DFT results

Calculations on the reaction Mo(CH2CHCH2)Cp(CO)2* → MoCp(CO)2* + CH2CHCH2* on Mo(111) with optB88-vdW//rev-vdW-DF2 (remark: the same calculation in rev-vdW-DF2 missed its lab check; the barrier may be far too high, as the path may not begin at the reactant's lowest pose) yield a forward activation barrier from the adsorbed reactant of 1.19 eV.
Calculations on an N vacancy near the interface of SiO2 on polar Al0.25Ga0.75N surfaces (0.7 Å into the Al0.25Ga0.75N from interface 2, the N face, (000-1), of Al0.25Ga0.75N against SiO2, at a site bonded to 1 Al + 2 Ga + 1 Si) with r2SCAN (remark: one site in one model; the defect moves or rebonds away from this site; the same calculation in HSE06 missed its lab check) yield an effective correlation energy U_eff at charge state 0 of 0.34 eV.
Calculations on Er-substituted polar orthorhombic Hf0.5Zr0.5O2 with Er on 6.25% of cation sites and 1.56% of the O sites vacant to compensate it ((111) film, 0% epitaxial strain, one Hf15Zr15Er2O63 SQS supercell) with HSE06 on r2SCAN+rVV10 geometries (remark: not checked against measurements; 4f levels left out) yield a theoretical bandgap energy (counting any defect levels) of 4.89 eV.
With rev-vdW-DF2, we obtain for solid Ca(C14H23)2(thf) (C14H23 has SMILES CC(C)c1cc(C(C)C)c(C(C)C)[cH-]1) (molecular crystal, space group C2/c, 2 formula units per primitive cell, hypothetical packing copied from the Sr analogue) (remark: this method missed its lab check on differences between like compounds) a zero-point energy difference (gas − solid) of -4.7 kJ/mol.
With LAK on r2SCAN geometries, we obtain for an In atom (bonded to 6 O; 2.83 Å from the defect) at interstitial H (charge -1; as a hydroxyl; nearest metals In at 2.4 Å, In at 2.5 Å, Zn at 2.6 Å, In at 2.7 Å and In at 2.8 Å) in amorphous In-Zn-O with In:Zn = 2:1 (remark: such values missed their lab check, which had only other elements; a learned potential made the glass; it may ionize in a larger cell; metals trap two of the electrons, and in HSE06 such forms are almost never as stable as charge +1; includes a lasting rearrangement of the glass) a ¹¹⁵In nuclear quadrupole coupling constant (C_Q) of 159 MHz.
With PBEsol on rescaled r2SCAN geometries, we obtain for a free-standing 0.78 nm diameter [100] nanowire of CoSi (P213) (20 atoms per repeat, as Co10Si10, 300 K, current along the wire) (remark: not checked against measurements; functionals differ widely on its moments; very sensitive to the Fermi level) a Sharvin conductance at a Fermi-level offset of -0.2 eV of 2.91 G₀, a Sharvin conductance at a Fermi-level offset of -0.1 eV of 2.04 G₀ and a Sharvin conductance at a Fermi-level offset of +0.2 eV of 2.99 G₀.
Calculations on Si-N bond breaking by H2O, with assistance from H3PO4, in the water-solvated SiF3-N(CH3)2 cluster model of SiCN (extra explicit waters: 3, etchant: 1 M, mechanism: associative) with ωB97M-V/SMD//B3LYP-D4 (remark: this method missed its lab check; rough, as its top isn't a saddle; ωB97M-V's Si-N barriers are far below those from measured etch rates) yield a gas-phase electronic term ΔE‡_gas of the Gibbs energy of activation at 25 °C of 46.2 kJ/mol, a continuum solvation correction ΔΔG_solv to the free-energy barrier at 25 °C of 46.7 kJ/mol, a ΔZPE term of the free-energy barrier ΔG‡ at 25 °C of -20.3 kJ/mol, a thermal enthalpy contribution to ΔG‡ at 25 °C of 6.4 kJ/mol and a −TΔ‡S (25 °C) of -16.6 kJ/mol.
With r2SCAN on r2SCAN+rVV10 geometries, we obtain for an unsupported 6-cation-layer (010) slab cleaved from ferroelectric o-ZrO2 (Pca21) (polar axis ∥ c, double-sided HCl adsorption at 1 per 27 Å² per face) (remark: not checked against measurements; the bare film is only metastable) a reaction energy per HCl taken up by the bare film (negative if exothermic) of -1.995 eV.
Calculations on Be on Ga's site next to a vacancy of O in beta-Ga2O3 (C2/m) (charge -1, on the O site with 3 Ga at 1.84 to 1.94 Å and the Ga site with 6 O at 1.94 to 2.07 Å) with r2SCAN (remark: such values missed their lab check) yield an initial-state chemical shift of the oxygen 1s binding energy for one atom 3.9 Å from the centre of the defect, referenced to the perfect lattice of -0.18 eV and an O 1s binding-energy shift from the defect-free crystal in the initial-state approximation (average of 2 atoms 4.1 Å from the defect center) of -0.57 eV.
Calculations on a platinum-on-magnesium substitution in magnesium oxide (Fm-3m, #225) (spin magnetic moments of 1 and 0 μB in charge states -1 and -2, respectively) with DD-r2SCAN (remark: such values missed their lab check) yield a vertical electron photoionization energy of the defect in charge state -2 of 4.45 eV and a vertical emission energy for radiative hole capture at charge state -2 of 4.17 eV.
With HISS, we obtain for a copper-on-silicon substitution in 3C-silicon carbide (spin magnetic moments of 3 and 2 μB in charge states 0 and -1, respectively) (remark: the spin is unsure; such barriers missed their lab check, and real ones can be far lower) a Marcus activation energy for electron capture by the defect in charge state 0 of 0.55 eV, a hole capture barrier Eb (classical, CCD, initial charge state q = -1) of 1.56 eV and a Marcus barrier for valence-band hole capture by the -1 charge state of 1.51 eV.
Calculations on S segregated to the coincidence interface between W(001) and TiN(001) (lowest-energy interstitial site, 1 solute per 0.80 nm², 8:9 surface-cell coincidence, twist 45°, TiN strain -0.2% and -0.2%) with r2SCAN (remark: not checked against measurements; an idealized interface, with no sites tried inside the TiN) yield a solute binding energy relative to a substitutional site in bulk W, negative if bound of -3.82 eV.
With r2SCAN+rVV10, we obtain for anatase TiO2 with 1 Lu for Ti and 1 interstitial H in 16 formula units (lowest arrangement found, stress-free, space group Pm, the ideal anatase cell's axes a ≤ b) (remark: this method missed its lab check) a frequency of the soft mode polarized along a of 109 1/cm, a frequency of the soft mode polarized along b of 245 1/cm, a frequency of the c-polarised soft phonon of 314 1/cm, a relative contribution of the soft mode to the lattice dielectric constant along a of 0.11, a fraction of the b-axis ionic permittivity due to the soft mode of 0.52 and a soft-mode fraction of the ionic dielectric constant along c of 0.12.
With r2SCAN + harmonic transition-state theory, we obtain for a regular Si-Si bond near the interface of SiO2 on Si(001) (model 2) (1.9 Å into the Si from interface 1, total charge 0, reaction: Si-Si + NH3 → Si-NH2 + H-Si) (remark: one path at one site in one model; an end point may not be fully relaxed; more than one step, with one saddle converged; only H's modes are counted; no tunnelling; not checked against measurements) a H/D KIE for the reverse step at 125 °C of 1.7 and a H/D KIE for the reverse step at 400 °C of 1.5.
Calculations on SiHMe3 adsorbed on bare In0.5Ga0.5As(110) (molecular adsorbate, areal density 0.69 nm⁻²) with rev-vdW-DF2//r2SCAN+rVV10 (remark: the same calculation in r2SCAN+rVV10 missed its lab check; the alloy is an ordered stand-in) yield a binding energy to the surface (negative if bound) of -0.56 eV.
Calculations on a magnesium-on-aluminum substitution paired with a fluorine-on-oxygen substitution in alpha-alumina (R-3c, #167) (charge +1, spin 1/2, about C1 symmetry, nucleus: O with 4 Al at 1.86 to 2.01 Å, 2.62 Å from the atom with the most spin) with HSE06 (remark: HSE06, which gave the structure, may spread the hole too far) yield a ¹⁷O hyperfine coupling (Axx + Ayy + Azz)/3 of -1.42 MHz, an A_dip(¹⁷O) (A∥ = A_iso + 2A_dip) of -5.99 MHz, a CQ(¹⁷O) of 2.27 MHz, an EFG asymmetry parameter η of 0.67, a Voronoi atomic spin population ρ of 0.031 electrons and a p-projected spin magnetization within the atom's PAW sphere of 0.029 electrons.
Calculations on the reaction Si2H5* → SiH2* + SiH3* (decomposition of an adsorbed fragment; the group's SiH3 moves to a surface Ge atom that is bonded to its site, and its Si atom bonds to a surface Ge atom that is bonded to its site) at neighbouring atoms of two dimers in one row (Ge-Si2H5 and Ge-H) on otherwise clean Ge(001)-2×1 (2.56 nm² cell) with HSE06-D3(BJ)//r2SCAN+rVV10 (remark: not checked against measurements; a state with two lone dangling bonds may have a lower, spin-polarized form) yield a net energy change on reaction, ΔE of 0.01 eV.
With rev-vdW-DF2, we obtain for the reaction SiH3CH3* → CH3* + SiH3* on Si-terminated Mo3Si(110) precovered with 3.0 CO per nm² (cell cross-section 1.35 nm^2) a TS C···Si distance (bond cleavage) of 2.25 Å, an absolute value of the transition-state imaginary frequency, frozen slab of 282 1/cm, a net Bader charge of the adsorbate at the transition state of -0.55 e and a ZPE(TS) − ZPE(reactant state) of -0.05 eV.
Calculations on Be on Al's site next to a vacancy of N in wurtzite AlN (P63mc) (charge -1, spin 1/2, about Cs symmetry, nucleus: N with 4 Al at 1.87 to 1.92 Å, 3.66 Å from the atom with the most spin, mean of 2 alike) with PBEsol on HSE06 geometries (remark: the sign means little, as η is near 1) yield an e²Qq/h (¹⁴N) of -0.25 MHz.
Calculations on a Ga atom (bonded to 5 O; 3.17 Å from the defect) at interstitial H (charge -1; as H on metal; nearest metals Ga at 1.5 Å, Zn at 2.2 Å, Ga at 2.7 Å, Ga at 3.2 Å and Zn at 3.7 Å) in amorphous Ga-Zn-O with Ga:Zn = 2:1 with r2SCAN (remark: such values missed their lab check; a learned potential made the glass; usually not the lowest form at this charge) yield a quadrupole interaction constant C_Q of the ⁷¹Ga nucleus of -14.5 MHz and an EFG asymmetry parameter η of 0.82.
Calculations on B at the coincidence interface of Cu(111) with O-terminated α-quartz SiO2(0001) (one solute atom per 0.66 nm², matched at 4:1 surface cells, rotated by 0°, SiO2 strained by 2.8% and 2.8%) with r2SCAN (remark: not checked against measurements; an idealized interface, with no sites tried inside the SiO2) yield a minimum segregation energy over all sites, relative to an interstitial site in bulk Cu (negative if bound) of -3.18 eV.
With LAK on r2SCAN geometries, we obtain for an In atom (bonded to 5 O; 3.67 Å from the defect) at interstitial H (charge -1; as H on metal; nearest metals In at 1.9 Å, In at 2.0 Å, Ga at 2.7 Å, In at 3.2 Å and In at 3.2 Å) in amorphous In-Ga-O with In:Ga = 3:1 (remark: such values missed their lab check, which had only other elements; a learned potential made the glass; usually not the lowest form at this charge; includes a lasting rearrangement of the glass; the sign means little, as η is near 1) a ¹¹⁵In nuclear quadrupole coupling constant (C_Q) of -277 MHz.
Calculations on the reaction Pt(CH3)3(Cp)* → Pt(CH2)(CH3)2(Cp)* + H* on Si-terminated PtSi(011) (axes b < a < c) precovered with 5.7 I per nm² (cell cross-section 1.58 nm^2) with r2SCAN+rVV10//rev-vdW-DF2 (remark: the same calculation in rev-vdW-DF2 missed its lab check on clean surfaces' barriers) yield an apparent activation energy relative to the gas-phase reactant of 1.99 eV.
With HSE06 on r2SCAN geometries, we obtain for O on As's site at the As core of the 30° Shockley partial in BAs (F-43m) (Burgers vector 1/6⟨112⟩, line along ⟨110⟩, glide plane (111), core structure: glide set, with its core atoms paired along the line, one defect per 13.5 Å of line) (remark: the same calculation in r2SCAN missed its lab check in Si; includes the potential of a charged line, which depends on the cell; an electronic state is unsure) a dislocation binding energy with the Fermi level at the middle of the band gap, positive if attractive, defect charge 0 in the bulk and -1 at the dislocation core of 2.72 eV and a binding energy to the dislocation in charge state -1 (positive = attractive) of 2.77 eV.